Q: What does DFT-r2SCAN give for the Mg_Si–F_O complex in α-quartz O2Si (net spin 1 μB at charge +2 and 0 μB at charge +1) (remark: it has rearranged away from the named sites; the spin is unsure; one charge would lose its carrier to a band; from an extrapolated curve; such barriers missed their lab check, and real ones can be far lower)?
A: The Marcus barrier for hole capture in charge state +1 is 0.45 eV.

Q: What does DFT-HSE06 give for the Sn_Hf–C_O complex in monoclinic HfO2 (P21/c) (on the O site with 3 Hf neighbours at a mean 2.08 Å, net spin 0 μB at charge +2 and 1 μB at charge +1, in a metastable form at charge +1) (remark: it has rearranged away from the named sites; one charge is never the lowest (negative U); such barriers missed their lab check, and real ones can be far lower)?
A: The Marcus barrier height for electron trapping at the defect with charge +2 is 0.00 eV.

Task: estimate the DD-r2SCAN result for a C_O center in rutile O2Sn (P42/mnm) (net spin 1 μB at charge +5 and 0 μB at charge +4, in a metastable form at charge +4) (remark: it has rearranged away from the named sites; one charge is never the lowest (negative U); the same atoms are lower as another defect; an unsure charge correction; such barriers missed their lab check, and real ones can be far lower).
Answer: Marcus barrier height for electron trapping at the defect with charge +5 0.33 eV, classical hole capture barrier at charge +4 from the configuration coordinate diagram 0.15 eV and Marcus barrier for hole capture in charge state +4 0.27 eV

Task: estimate the DFT-HSE06 result for an Y_C center in cubic diamond (C) (net spin 1 μB at charge 0 and 0 μB at charge -1) (remark: the carrier changes its orbital on the way; such barriers missed their lab check, and real ones can be far lower).
Answer: Marcus barrier for hole capture in charge state -1 2.17 eV

Task: estimate the HISS result for an Ir_Si center in zinc-blende GeSi (F-43m) (an ordered alloy, net spin 0 μB at charge +1 and 1 μB at charge 0) (remark: such barriers missed their lab check, and real ones can be far lower).
Answer: Marcus barrier height for electron trapping at the defect with charge +1 0.65 eV and Marcus barrier for hole capture in charge state 0 0.42 eV

Task: estimate the DD-r2SCAN result for the Va_N–B_Al complex in AlN (net spin 0 μB at charge +3 and 1 μB at charge +2) (remark: such barriers missed their lab check, and real ones can be far lower).
Answer: Marcus barrier height for electron trapping at the defect with charge +3 2.24 eV, classical hole capture barrier at charge +2 from the configuration coordinate diagram 0.04 eV and Marcus barrier for hole capture in charge state +2 0.04 eV

Q: What does DFT-r2SCAN give for a Te_O center in bixbyite In2O3 (net spin 1 μB at charge +1 and 0 μB at charge 0) (remark: one charge is never the lowest (negative U); from an extrapolated curve; such barriers missed their lab check, and real ones can be far lower)?
A: The Marcus barrier height for electron trapping at the defect with charge +1 is 0.11 eV.

Task: estimate the HISS result for interstitial O next to interstitial O in beta-Si3N4 (P63/m) (net spin 0 μB at charge -2 and 1 μB at charge -3, in a metastable form at charge -2) (remark: a lower electronic state was found; one charge is never the lowest (negative U); the pair isn't bound at some charges; other motions may carry the capture; from an extrapolated curve; such barriers missed their lab check, and real ones can be far lower).
Answer: Marcus barrier for hole capture in charge state -3 0.00 eV